formula; space group; functional; result; measured
Cs2NaScSb2; Ibam; r²SCAN+rVV10; "nearest neighbours (Sc–Sb) 2.88 Å; nearest neighbours (Na–Sb) 3.19 Å; nearest neighbours (Cs–Na) 3.92 Å"; -
C12H14CoF2N2O8; C2/m; r²SCAN+rVV10; "elastic constant (C44) 3.4 GPa; elastic constant (C55) 31.0 GPa; elastic constant (C66) 2.4 GPa; elastic constant (C15) 6.8 GPa; elastic constant (C25) -0.3 GPa; elastic constant (C35) 10.2 GPa"; -
GaAtBr; P1; r²SCAN+rVV10; "mean Bader charge (Ga) 0.80 e; mean Bader charge (At) -0.27 e; mean Bader charge (Br) -0.53 e"; -
TiGeO3; I4/m, #87; r²SCAN+U+rVV10; "mean Bader charge (Ti) 2.34 e; mean Bader charge (Ge) 1.38 e; mean Bader charge (O) -1.24 e"; -
RhAg4Zn5; P4/mmm, #123; r²SCAN; "interband ε2 (3 eV) 8.4; interband ε2 (5 eV) 4.3"; -
NbGaGe; Cmcm, #63; r²SCAN; "absorption of a small sphere in water (400 to 700 nm) 8.2 μm²/μm³; absorption of a small sphere in water (700 to 1350 nm) 3.7 μm²/μm³"; -
La3Pd2Cu4; C2/m, #12; r²SCAN; "absorption of a small sphere in water (400 to 700 nm) 20 μm²/μm³; absorption of a small sphere in water (700 to 1350 nm) 5.9 μm²/μm³"; -
Y5Rh15B4; P4/mmm, #123; r²SCAN; "elastic constant (C11) 336 GPa; elastic constant (C12) 107 GPa; elastic constant (C13) 130 GPa; elastic constant (C33) 309 GPa; elastic constant (C44) 73.2 GPa; elastic constant (C66) 72.6 GPa"; -
Cu5Cr2O10; P-1; r²SCAN+U; site moments (Cr) -0.37 μB; -
Sr6Ag3Zn; P21/m; r²SCAN; states at the Fermi level 0.72 per eV per atom; -
TlPbGaS3; Cmcm, #63; r²SCAN+rVV10 shifted to the HSE06 gap; "refractive index at long wavelengths 2.80; electronic permittivity 7.83; refractive index at 589 nm 3.26; birefringence at long wavelengths 0.112; birefringence at 589 nm 0.298; onset of direct absorption at 1 per μm 1.97 eV"; -
Li3La3InSi2; P-62m, #189; r²SCAN; "interband ε2 (0.5 eV) 19; interband ε2 (0.75 eV) 14; interband ε2 (1 eV) 14; interband ε2 (1.25 eV) 20; interband ε2 (1.5 eV) 20; interband ε2 (2 eV) 20"; -
Ta3Mo; Immm; r²SCAN; "plasma frequency 6.44 eV; rms Fermi velocity 5.63 ×10⁵ m/s; resistivity times mean free path 7.14 ×10⁻¹⁶ Ω m²; lowest plasma frequency 5.09 eV; highest plasma frequency 7.66 eV; resistivity times mean free path along best axis 5.01 ×10⁻¹⁶ Ω m²"; -
O3-NaFeO2; -; r²SCAN+U; "shear modulus 80.9 GPa; Young's modulus 200 GPa; Poisson ratio 0.24; density 4.33 g/cm³; hydrostatic bulk modulus 126 GPa; universal anisotropy index 0.24"; NaFeO2 (phase not stated): density 4.05 g/cm³
La3PdPt2Pb3; P-62m, #189; r²SCAN; "electrons per atom (filled shells, La 5d) 2.1; band centre from the Fermi level (filled shells, La 5d) -2.61 eV; electrons per atom (filled shells, La 4f) 0.2; band centre from the Fermi level (filled shells, La 4f) -2.01 eV; electrons per atom (filled shells, Pd 4d) 9.3; band centre from the Fermi level (filled shells, Pd 4d) -3.33 eV"; -
Ti2CuIn; P4/mmm, #123; r²SCAN; mean interband ε2 from 800 to 2500 nm 29; -